NiF$_3$ [C2/c], transition: Curie | r2SCAN+U fit to orders | paramagnetic Curie temperature θ$_p$ by total-energy mapping of magnetic orders: 289 K | magnon band width W$_{mag}$ (fit to spin configurations): 287 meV | spin-wave stiffness D from energy mapping: 201 meV Å²
NiMnO(PO$_4$) [C2/c], transition: Curie | r2SCAN+U fit to orders | paramagnetic Curie temperature θ$_p$ by total-energy mapping of magnetic orders: 77 K | magnon band width W$_{mag}$ (fit to spin configurations): 37 meV | spin-wave stiffness D from energy mapping: 48 meV Å²